Simulation summary

Calculations on MnRu4Ir in Pm with TASK yield an electronic density of states near the Fermi level (within about 0.4 eV) of 0.889 states/eV per atom, a spin polarization around the Fermi energy of 11.20 % and a maximum site-projected spin moment of 3.588 μ_B.
With r²SCAN+SOC, we obtain for a neutral Pd-on-Bi antisite in Pd6CuBi in P4/mmm (supercell size: 32 atoms) an electronic density of states near the Fermi level (within about 0.4 eV) of 0.934 states/eV per atom.
Calculations on Ca2Pt3Sb in R-3m with MS1 yield an electronic density of states near the Fermi level (within about 0.4 eV) of 0.432 states/eV per atom.
Calculations on a neutral Rh monovacancy (site 1 of 3) in Sr2Rh4GeSb3 in P-4m2 (30-atom cell, chemical potentials of the pure elements) with GGA-PBEsol yield a formation energy E_f of 1.02 eV.
Calculations on a neutral Mg monovacancy (site 4 of 4) in Mg4Pt5Sn6 in Cm (supercell size: 45 atoms) with HSE03 yield an electronic density of states near the Fermi level (within about 0.4 eV) of 0.367 states/eV per atom.
With PET-MAD-S 1.6 (machine-learned potential), we obtain for a neutral Ge monovacancy (9-fold site) in LaRh6Ge4 in P-6m2 (33-atom cell, chemical potentials of the pure elements) a formation energy E_f of 3.85 eV.
Calculations on the (110) surface plane of BaGa2Si2 in Cmcm (thickness t = 11.9 Å) with LDA yield a WF of 3.19 eV.
With SevenNet-0 (machine-learned potential), we obtain for Rb2NiSb2 in Cmcm a modulus of rigidity (Hill average) of 9.00 GPa, a modulus of elasticity (Hill average) of 23.66 GPa, a Hill-averaged Poisson ratio of 0.315, a vL (polycrystal) of 2.660 km/s, a transverse sound velocity vt of the polycrystalline aggregate of 1.382 km/s and a ΘD (elastic) of 143.0 K.